DFT results

bare α-Al2O3(0001), ordered monolayer of the alcohol C8H18O (R-OH → RO* + H*, R = octyl, H* on a surface anion) | r²SCAN+rVV10 on rev-vdW-DF2 geometries (remark: this kind of calculation missed its lab check; at one density or more, protons moved, so the layer isn't quite the equation's product; at one density or more, a surface atom has sunk, which raises the work function, and another form may be as low) | packing density with the lowest energy per molecule among 2.56, 3.41 and 5.11: 3.41 molecules/nm²